DFT results

1. Li₃LuAt₆ (C2, No. 5): r²SCAN+rVV10 E_form -1.16 eV/atom
2. NiSc₄N₃ (P6₃/mmc, No. 194): DFT-r2SCAN E_form -1.62 eV/atom
3. InAl3N4 (Pmn21): DFT-HSE06 E_form -1.09 eV/atom
4. Hf5Nb2N7 (P-1): DFT-r2SCAN E_form -1.70 eV/atom
5. K₂C₆F (P3̄m1, No. 164): DFT-r2SCAN E_form -0.66 eV/atom
6. Ag₆GeO₄(SO₄) (I4₁/amd, No. 141): DFT-r2SCAN E_form -0.86 eV/atom
7. LaNi5Ge2 (Immm): DFT-r2SCAN E_form -0.38 eV/atom
8. WMoSe2S2 (P-6m2): HSE06+D3 E_form -0.79 eV/atom
9. Cs2SmReN4 (P21/m): DFT-r2SCAN E_form -0.86 eV/atom
10. Ge₄Si₃H₂Se₃Cl₆ (P2₁/c, No. 14): r²SCAN+rVV10 E_form -0.69 eV/atom
11. wurtzite AlP (P6₃mc, No. 186): DFT-HSE06 E_form -0.73 eV/atom; vs lab value: AlP (F-43m): formation enthalpy -39.3 kcal/mol, or -0.852 eV/atom (298 K)
12. LiLa₂Mg₃ (R3̄m, No. 166): DFT-r2SCAN E_form -0.09 eV/atom
13. AsOCl (P212121): r²SCAN+rVV10 E_form -1.14 eV/atom
14. Hf₂TiNb₃O₉N₃ (P2₁, No. 4): HSEsol E_form -2.71 eV/atom
15. Mo₂O₃F (P2₁, No. 4): DFT-r2SCAN E_form -2.10 eV/atom
16. BaSr3Zn4Sn19 (R3m): r²SCAN+rVV10 E_form -0.27 eV/atom